HSE predicts that C_O-P_Si in alpha-quartz O2Si (P3221) (M_tot = 1 μ_B at q = 0, M_tot = 0 μ_B at q = -1) has a total mass-weighted distortion ΔQ (0/-1) of 1.88 amu^½ Å and a ΔR_max between charge states 0 and -1 of 0.18 angstrom. optB88-vdW//rev-vdW-DF2 gives the reaction CO2* → CO* + O* on Ru/Si-terminated CsCl-type RuSi(110) precovered with 6.2 CO per nm² (0.97 nm² cell) (remark: the same calculation in rev-vdW-DF2 missed its lab check on clean surfaces' barriers; any barrier to entering the layer is left out) an E_TS − E(gas-phase reactant) of 0.04 eV. r²SCAN gives V_Si in zircon (O4SiZr) (M_tot = 1 μ_B at q = -3, M_tot = 0 μ_B at q = -4) (remark: one charge is never the lowest (negative U); such values missed their lab check) an E(q = -3, R_eq of q = -4) − E(q = -3, R_eq of q = -3) of 0.98 eV, a S_HR in charge state -3, from the geometry of charge state -4 of 25, an accepting-mode phonon energy ħΩ for charge state -3, along the -3/-4 configuration coordinate of 31 meV, an E(q = -4, R_eq of q = -3) − E(q = -4, R_eq of q = -4) of 1.50 eV, a S_HR in charge state -4, from the geometry of charge state -3 of 38 and an accepting-mode phonon energy ħΩ for charge state -4, along the -3/-4 configuration coordinate of 35 meV. DD-PBE0 on HSE06 geometries predicts that Ca_Hf-Sn_Hf in monoclinic HfO2 (charge -1, spin 1/2, about C1 symmetry, nucleus: Sn with 6 O at 2.00 to 2.13 Å, part of the defect, 2.0 Å from the atom with the most spin) (remark: this charge is never the stable one) has a site spin magnetisation (Voronoi-cell integration) of -0.007 electrons. rev-vdW-DF2 gives SiCl2OH* → SiClOH* + Cl* on the Si-terminated Mo5Si3(110) surface (remark: this method missed its lab check) an activation energy (E_a) relative to the adsorbed reactant state of 0.51 eV. ωB97M-V/C-PCM//B3LYP-D4 gives the rupture of the B–O bond of BF2-OSi(OH)3 (a molecular model of borosilicate glass) by the H2PO4⁻ anion in water (associative alternative to the lowest reaction path identified, at 1 M etchant with 3 more explicit waters) (remark: this method missed its lab check; rough, as a constrained structure stands in for a saddle) a Gibbs energy of activation at 25 °C taken as the largest increase from the reactants or any preceding minimum of 83.1 kJ mol⁻¹. HSE06 on r2SCAN geometries gives a Zn atom (bonded to 4 O; 3.39 Å from the defect) at an O vacancy holding two H (charge +2; as one H on metal and a hydroxyl; the missing O was bonded to 4 In; nearest metals In at 1.9 Å, In at 2.0 Å, In at 2.4 Å, In at 2.6 Å and In at 3.3 Å) in amorphous In-Zn oxide (In:Zn = 2:1) (remark: such values missed their lab check; a learned potential made the glass; includes a lasting rearrangement of the glass) an electric quadrupole interaction constant C_Q(⁶⁷Zn) of 15.4 MHz. r2SCAN+rVV10 predicts that vanadium at the Ge position in orthorhombic GeSe has a shortest V–Se bond length, q = 0 of 2.59 angstrom, an off-center distance of the V dopant, charge state 0 of 0.80 angstrom, a shortest V–Se bond length, q = -2 of 2.55 angstrom and an off-center distance of the V dopant, charge state -2 of 0.93 angstrom. ωB97M(2) with measured sublimation enthalpies and rev-vdW-DF2's formation energy of the solid predicts that the overall reaction 5 Ti(CH3)Cl3(g) + 18 SiH4(g) → Ti5Si3(s) + 15 SiH3Cl(g) + 11 H2(g) + 5 CH4(g) (remark: the same calculation in ωB97M-V missed its lab check) has a ΔH_298K for the reaction of -5.95 eV. DD-r2SCAN predicts that C_N-C_N in sinoite (N2OSi2) (lowest-energy configuration for each charge state) (remark: the supercell may bias an open shell's anisotropy; not checked against measurements) has a formation energy shift per percent of tensile biaxial (001) strain, q = -1, at E_F = E_V of -141 meV/% and a strain derivative of the defect formation energy under uniaxial tension along [100], charge state -1, Fermi level at the VBM of -55 meV/%. LAK with a full core hole on r2SCAN geometries gives the mean spectrum of 8 random O atoms in gallium zinc oxide (amorphous, 1 Ga per 2 Zn) (quenched, defect-free, sample ID 5, 1 eV broadening applied, energy calibrant: measured ZnO peak) (remark: such values missed their lab check; a learned potential made the glass) a X-ray absorption onset E_onset at the O K edge (0.25 Mb criterion) of 532.26 eV, an O K-edge XAS centroid (528–548 eV) of 538.59 eV and a photon energy at the only peak of the oxygen K-edge X-ray absorption spectrum of 534.4 eV. LAK on r2SCAN geometries gives ZnO (P63mc) with As on 2.78% of the Zn sites (1.2×10²¹ cm⁻³) (periodic array of neutral dopants, at the undoped r2SCAN lattice, site symmetry m, no spin-orbit coupling) (remark: the same calculation in HSE06 missed its lab check; another form is close in energy, and other methods may prefer it) a Moss–Burstein shift from rigid-band filling of the pure host to the same electron concentration of 1.319 eV, an electron effective mass from the plasma frequency (undoped host, rigid bands, same n) of 0.469 m0 and an unscreened plasma energy E_p for an equal density of conduction electrons in the frozen band structure of the undoped crystal of 1.86 eV. r²SCAN gives an O atom (bonded to 3 In and 1 Zn; 2.96 Å from the defect) at two interstitial H from a split H2 (charge 0; as one H on metal and a hydroxyl; the metals nearest to either H are In at 1.8 Å, Zn at 2.3 Å, Zn at 2.4 Å, In at 2.8 Å and In at 2.8 Å) in indium zinc oxide (amorphous, 5 In per 1 Zn) (remark: such values missed their lab check; a learned potential made the glass) a nuclear quadrupole coupling constant C_Q of ¹⁷O of 2.45 MHz and an asymmetry parameter η of the electric field gradient tensor of 0.84. RPBE on rescaled rev-vdW-DF2 geometries gives one palladium atom incorporated substitutionally on the titanium sublattice 4.5 Å beneath the C49-TiSi2(021) surface terminated by silicon (a<c<b cell choice) (remark: the same calculation in rev-vdW-DF2 missed its lab check on pure metals; the real surface would probably be partly covered by its own adatoms) an E_sub (Pd replacing Ti, solid Pd and Ti as references) of 2.31 eV. HSE06 on r2SCAN geometries gives a Zn atom (bonded to 4 O; 3.65 Å from the defect) at an O vacancy holding one H (charge +1; as H on metal; the missing O was bonded to 1 In and 2 Zn; nearest metals Zn at 1.8 Å, In at 2.1 Å, Zn at 2.4 Å, Zn at 3.4 Å and Zn at 3.5 Å) in indium zinc oxide (amorphous, 1 In per 1 Zn) (remark: such values missed their lab check; a learned potential made the glass; the structure isn't a minimum in HSE06) an electric quadrupole interaction constant C_Q(⁶⁷Zn) of -27.4 MHz. r²SCAN predicts that an O atom (bonded to 3 Ga; 2.69 Å from the defect) at an O vacancy (charge 0; the missing O was bonded to 2 Ga and 1 Zn; nearest metals Ga at 1.2 Å, Ga at 1.6 Å, Zn at 2.5 Å, Ga at 3.1 Å and Ga at 3.3 Å) in amorphous Ga-Zn oxide (Ga:Zn = 5:1) (remark: not checked against measurements; a learned potential made the glass; with the core hole its sign may differ) has a ΔE_B(O 1s, initial state) with respect to the pristine-film O average of 0.02 eV and an O 1s BE shift (initial state only, same atom, defective minus pristine) of -0.29 eV.